First-principles data

Q: What does transition-state theory on HSE06-D3(BJ)//r2SCAN+rVV10 give for the reaction [C5H7O2]* + WCl5 → Cl* + [C5H7O2]WCl4 at a full inhibitor layer of acetylacetone (enol) (bound by Hacac + NH2* → C5H7O2* + NH3; 3.4 per nm²) on amorphous Si3N4 with 4.3 NH2 and 4.3 NH per nm² (1.16 nm² cell, gas at 10 Pa) (remark: not checked against measurements; a higher saddle may lie on the way; from a constrained structure, not a true saddle; its edge-sharing tetrahedra may be unusually reactive; one patch of a glass that a learned potential made; the slab has a lower form; with estimated vibrations)?
A: The common logarithm of the net per-site reaction rate in s⁻¹ at 250 °C, competition from other reactions ignored is -29.7, the common logarithm of the net per-site reaction rate in s⁻¹ at 400 °C, competition from other reactions ignored is -22.6 and the common logarithm of the net per-site reaction rate in s⁻¹ at 550 °C, competition from other reactions ignored is -18.9.

Q: What does transition-state theory on rev-vdW-DF2//r2SCAN+rVV10 give for the reaction O-H* + RuCpEt(CO)2 → O-Ru(C5H5)(CO)2* + C2H6 (RuCpEt(CO)2 = dicarbonyl(cyclopentadienyl)(ethyl)ruthenium) at a full inhibitor layer of (dimethylamino)trimethylsilane (bound by SiMe3(NMe2) + H* → SiC3H9* + C2H7N; 0.7 per nm²) on SiOCH model surface of methylated a-SiO2 (2.8 Si-CH3/nm², 1.4 OH/nm²) (1.45 nm² surface unit cell, gas-phase pressure of 10 Pa) (remark: not checked against measurements; a higher saddle may lie on the way; an unconfirmed saddle; one patch of a glass that a learned potential made; the slab may have a lower form; with estimated vibrations)?
A: The common logarithm of the net per-site reaction rate in s⁻¹ at 150 °C, competition from other reactions ignored is -27.4, the common logarithm of the net per-site reaction rate in s⁻¹ at 250 °C, competition from other reactions ignored is -22.4 and the common logarithm of the net per-site reaction rate in s⁻¹ at 350 °C, competition from other reactions ignored is -19.0.

Task: estimate the transition-state theory on r2SCAN+rVV10 result for the reaction Mo(MeCp)(CO)2(NO) → O* + C8H7MoNO2* (Mo(MeCp)(CO)2(NO) = dicarbonyl(methylcyclopentadienyl)(nitrosyl)molybdenum) at a full inhibitor layer of acetic acid (bound by AcOH → C2H3O* + O* + ½ H2; 3.9 per nm²), less one molecule per cell, on bare Mo(110) (1.54 nm² cell, gas at 10 Pa) (remark: not checked against measurements; an unconfirmed saddle; with estimated vibrations).
Answer: common logarithm of the net per-site reaction rate in s⁻¹ at 150 °C, competition from other reactions ignored 4.2, common logarithm of the net per-site reaction rate in s⁻¹ at 250 °C, competition from other reactions ignored 4.2 and common logarithm of the net per-site reaction rate in s⁻¹ at 350 °C, competition from other reactions ignored 4.1

Task: estimate the transition-state theory on r2SCAN+rVV10 result for the reaction MoCl5 → MoCl4* + Cl* at a full inhibitor layer of acetylacetone (enol) (bound by Hacac → C5H7O2* + ½ H2; 2.5 per nm²) on bare Ru(0001) (1.57 nm² cell, gas at 10 Pa) (remark: not checked against measurements; from a constrained structure, not a true saddle; the adsorbed precursor is ionized, so this holds only at about one per cell; the inhibitors move aside, over an unknown barrier; the rate leaves out the wait in a deeper state, so may be far too fast; the top may be a constrained point on the way into the layer; with estimated vibrations).
Answer: common logarithm of the net per-site reaction rate in s⁻¹ at 250 °C, competition from other reactions ignored 4.1, common logarithm of the net per-site reaction rate in s⁻¹ at 400 °C, competition from other reactions ignored 4.1 and common logarithm of the net per-site reaction rate in s⁻¹ at 550 °C, competition from other reactions ignored 4.0

Task: estimate the transition-state theory on optB88-vdW//r2SCAN+rVV10 result for the reaction Hthd → thd* + H* (by O-H scission; Hthd = 2,2,6,6-tetramethyl-3,5-heptanedione (enol)) on clean (110) facet of W (1.48 nm² surface unit cell, gas-phase pressure of 10 Pa) (remark: r2SCAN+rVV10 missed its lab check on sticking probabilities; with estimated vibrations).
Answer: common logarithm of the net per-site reaction rate in s⁻¹ at 150 °C, competition from other reactions ignored 3.3, common logarithm of the net per-site reaction rate in s⁻¹ at 250 °C, competition from other reactions ignored 4.2, common logarithm of the net per-site reaction rate in s⁻¹ at 350 °C, competition from other reactions ignored 4.2 and common logarithm of the net per-site reaction rate in s⁻¹ at 450 °C, competition from other reactions ignored 4.2

Task: estimate the transition-state theory on rev-vdW-DF2//r2SCAN+rVV10 result for the reaction O-H* + SiH3Cl → O-SiH2Cl* + H2 on amorphous Al2O3 film surface with an areal OH density of 7.2/nm² (1.11 nm² surface unit cell, gas-phase pressure of 10 Pa) (remark: this method missed its lab check on sticking probabilities; a higher saddle may lie on the way; includes a surface proton's move; one patch of a glass that a learned potential made; other bonds change too; the slab has a lower form; with estimated vibrations).
Answer: common logarithm of the net per-site reaction rate in s⁻¹ at 150 °C, competition from other reactions ignored -1.9, common logarithm of the net per-site reaction rate in s⁻¹ at 250 °C, competition from other reactions ignored -1.6, common logarithm of the net per-site reaction rate in s⁻¹ at 350 °C, competition from other reactions ignored -1.3 and common logarithm of the net per-site reaction rate in s⁻¹ at 450 °C, competition from other reactions ignored -1.2